First-principles data

Within HSE06, MgNd₂O₁₂Ti₄ (Pm) (remark: 4f levels left out) is found to have a calculated electronic band gap of 4.5 eV.